When the (110) surface of Mg2FeIr5B2 in P4/mbm is calculated with r2SCAN meta-GGA (remark: on (110), O next to Mg, H to Ir), the energy barrier for H2O dissociation from the molecularly adsorbed state (r²SCAN) is 0.04 eV, the r2SCAN final-state (FS) energy of H2O split into neighbouring adsorbates is -2.06 eV and the r²SCAN transition state energy for dissociative chemisorption of H2O is -0.934 eV.
We ran r2SCAN meta-GGA on the (110) surface of Ta2Mo3 in I4/mmm (remark: on (110), O next to Ta, H to Mo and Ta) and found that its energy barrier for H2O dissociation from the molecularly adsorbed state (r²SCAN) is 0.21 eV and its r²SCAN transition state energy for dissociative chemisorption of H2O is -0.546 eV.
When the (001) face of tetragonal HfZr4N4 in I4/m is calculated with r2SCAN meta-GGA (remark: on (001), nearest to Zr), the energy barrier for H2O dissociation from the molecularly adsorbed state (r²SCAN) is 0.19 eV and the r²SCAN transition state energy for dissociative chemisorption of H2O is -0.542 eV.